DFT results

Task: estimate the LAK on r2SCAN geometries result for a Zn atom (neighbours O at 1.94, 1.98, 2.09 and 2.44 Å; nearest metal In at 2.95 Å; 2.01 Å from the defect) at an O vacancy (charge +1; the missing O was bonded to 1 In, 1 Ga and 1 Zn; nearest metals Ga at 1.7 Å, Zn at 2.0 Å, In at 2.5 Å, Ga at 3.1 Å and In at 3.4 Å) in a-In–Ga–Zn–O with cation ratio In:Ga:Zn = 1:3:2 (remark: not checked against measurements; a learned potential made the glass; the isotropic part lacks core polarization; this form is never the stable one in HSE06).
Answer: ⁶⁷Zn isotropic hyperfine parameter A_iso 97.0 MHz, smallest-magnitude principal component of the zinc-67 hyperfine interaction 88.0 MHz, principal ⁶⁷Zn HFCC (middle in magnitude) 90.0 MHz and principal value of A(⁶⁷Zn) with the largest magnitude 114 MHz

Q: What does HSE06-D3//r2SCAN+rVV10 give for CH2F2 adsorbed on Cl-terminated Si(100)-(2×1) with one Cl per dimer atom (adsorbed without dissociation, 0.85/nm²) (remark: not checked against measurements)?
A: The adsorption energy E_ads (negative = exothermic) is -0.15 eV.

Q: What does scalar-relativistic CCSD(T) give for the zinc–xenon neutral-atom pair in isolation (lowest electronic state found, relative to the separated-atom limit) (remark: not checked against measurements)?
A: The interatomic potential energy U(r) at r = 1.6 Å is 17.63 eV, the interatomic potential energy U(r) at r = 1.8 Å is 9.133 eV, the interatomic potential energy U(r) at r = 2 Å is 4.992 eV, the interatomic potential energy U(r) at r = 2.2 Å is 2.868 eV, the interatomic potential energy U(r) at r = 2.4 Å is 1.702 eV and the interatomic potential energy U(r) at r = 2.6 Å is 1.022 eV.

Q: What does ωB97M-V//r2SCAN+rVV10 give for Me2O adsorbed on hydroxylated α-Al2O3(0001), with 15.3 bridging OH per nm² (adsorbed without dissociation, 0.73/nm²) (remark: not checked against measurements)?
A: The adsorption energy E_ads (negative = exothermic) is -0.53 eV.

Task: estimate the transition-state theory on optB88-vdW//r2SCAN+rVV10 result for the reaction [C4H10O3P]* + Ru(tmm)(CO)3 → [C4H10O3P]Ru(tmm)(CO)2* + CO (Ru(tmm)(CO)3 = tricarbonyl(trimethylenemethane)ruthenium) at a full inhibitor layer of butylphosphonic acid (bound by BuPO3H2 + OH* → PC4H10O3* + H2O; 0.7 per nm²) on methyl-terminated amorphous SiO2 with residual OH (2.8 Si-CH3 and 1.4 OH per nm²), a model of SiOCH (supercell area 1.45 nm², p_gas = 10 Pa) (remark: not checked against measurements; an unconfirmed saddle; one patch of a glass that a learned potential made; the slab may have a lower form; with estimated vibrations).
Answer: log10 of the site-normalised net rate (s⁻¹) at 150 °C, parallel reactions not considered -14.4, log10 of the site-normalised net rate (s⁻¹) at 250 °C, parallel reactions not considered -11.8 and log10 of the site-normalised net rate (s⁻¹) at 350 °C, parallel reactions not considered -9.9

Task: estimate the LAK on r2SCAN geometries result for a Zn atom (neighbours O at 1.91, 1.92 and 2.08 Å; nearest metal Ga at 2.82 Å; 1.88 Å from the defect) at an O vacancy (charge +1; the missing O was bonded to 1 In, 1 Ga and 1 Zn; nearest metals In at 1.7 Å, Zn at 1.9 Å, Ga at 2.7 Å, Zn at 2.9 Å and Zn at 3.6 Å) in amorphous InGaZnO4 with a low mass density of 4.75 g cm⁻³ (remark: not checked against measurements; a learned potential made the glass; the isotropic part lacks core polarization; this form is never the stable one in HSE06).
Answer: ⁶⁷Zn isotropic hyperfine parameter A_iso 219 MHz, smallest-magnitude principal component of the zinc-67 hyperfine interaction 208 MHz, principal ⁶⁷Zn HFCC (middle in magnitude) 210 MHz and principal value of A(⁶⁷Zn) with the largest magnitude 238 MHz

Task: estimate the r2SCAN-D4/SMD//B3LYP-D4 result for the aqueous cleavage of the Ge-H bond of GeH(GeH3)2-H (a cluster model of germanium) by water (helped by ethylenediamine) (3 extra explicit H2O, [etchant] = 1 M, associative pathway) (remark: this method missed its lab check; in ωB97M-V/SMD it lies below a neighboring minimum, so is no barrier from that side).
Answer: Gibbs free energy change at 25 °C from the isolated reactants to the third transition state (transfer of hydrogen) 117.8 kJ mol⁻¹

Q: What does optB88-vdW//rev-vdW-DF2 give for atomic O on Cl-precovered Mo(110) (5.3 Cl/nm²) (1.12 nm² of surface per periodic cell) (remark: the same calculation in rev-vdW-DF2 missed its lab check on clean surfaces)?
A: The energy of formation from H2O(g) and H2(g) is -1.52 eV and the change in E_ads with respect to the pristine surface (positive = less strongly bound) is 0.39 eV.

Q: What does HSE06 on r2SCAN geometries give for a Zn atom (bonded to 4 O; 3.93 Å from the defect) at interstitial H (charge +1; as a hydroxyl; nearest metals In at 2.5 Å, Zn at 2.7 Å, In at 2.8 Å, Ga at 2.9 Å and In at 3.1 Å) in a-In–Ga–Zn–O with cation ratio In:Ga:Zn = 2:1:2 (remark: such values missed their lab check; a learned potential made the glass)?
A: The ⁶⁷Zn C_Q is 28.7 MHz.

Q: What does LAK give for hexagonal LuNi4B (space group P6/mmm, #191) (structure optimized with r2SCAN)?
A: The mean Fermi velocity vF is 4.34 ×10⁵ m/s.

Q: What does r2SCAN + Kubo-Greenwood on PBEsol geometries give for randomly placed interstitial H atoms in Al (space group Fm-3m) (5.8 per 100 lattice sites, atoms at rest, averaged over directions) (remark: not checked against measurements)?
A: The residual electrical resistivity is 4.8 μΩ·cm and the ρ_res/c (c = defect concentration) is 0.83 μΩ cm per % of sites.

Q: What does RPBE//rev-vdW-DF2 give for the elementary step CH* → C* + H* on TiN(100) (N/Ti-terminated) (remark: not checked against measurements)?
A: The energy change of the surface reaction, each species adsorbed on its own is 1.02 eV.

Q: What does ωB97M-V/SMD//B3LYP-D4 give for the aqueous-phase H2O2 oxidation of the Si-Si bond in a Si(GeH3)2(OH)-SiH3 cluster representing SiGe (with 3 extra water molecules treated explicitly, 1 mol L⁻¹ etchant, oxidation via a multistep mechanism) (remark: this method missed its lab check)?
A: The Gibbs energy change ΔG for forming the prereaction complex from the separated reactants at 25 °C is 22.3 kJ mol⁻¹, the ΔG(separated reactants → intermediate adduct) at 25 °C is 78.1 kJ mol⁻¹, the free energy of the second transition state (Si–O bond forming, Si–Si and O–O bonds breaking, hydrogen transfer) with respect to the isolated reactants at 25 °C is 113.4 kJ mol⁻¹ and the free energy of the product complex with respect to the isolated reactants at 25 °C is -500.6 kJ mol⁻¹.

Task: estimate the RPBE on rescaled r2SCAN geometries result for C bound to the Al vacancy in cubic Ni3Al (space group Pm-3m, #221) (C in 6-fold Ni coordination) (remark: not checked against measurements; run without spin, though r2SCAN would give the crystal moments).
Answer: binding energy Eb between the vacancy and the C interstitial (zero-point vibrations omitted, positive if binding is favourable) 0.13 eV and C–vacancy binding energy (relative to interstitial C, positive for attraction, with r2SCAN ZPE correction) 0.14 eV

Task: estimate the r2SCAN ΔSCF on r2SCAN+rVV10 geometries result for a C atom (in C3H9Si; bonded to 3 H and Si; one of 3 alike) of reacted SiMe3Cl (split into C3H9Si (on N) and Cl (on Hf)) on aminated (001)-oriented monoclinic HfO2 with surface densities of 3.8 nm⁻² for bridging NH2 and 3.8 nm⁻² for bridging OH (at a coverage of 0.95/nm²) (remark: its lab check passed, but had no case like this; the surface is metastable, as it has a lower form; other products may be lower).
Answer: C 1s core-electron binding energy (CEBE) from the adsorbate-free substrate's vacuum level on a scale anchored to one measured line 289.07 eV

Task: estimate the PBEsol result for off-center substitutional Cl at the Os site in tetragonal Os2Al3 (space group I4/mmm, #139) (remark: not checked against measurements).
Answer: relative formation energy of Cl (most stable site = 0) under extreme Os-rich conditions, at which a native defect forms at no energy cost 2.04 eV, relative formation energy of Cl (most stable site = 0) under extreme Al-rich conditions, at which a native defect forms at no energy cost 0.00 eV and formation energy above that of the most favorable Cl site, for chemical potentials at the middle of their allowed range 0.67 eV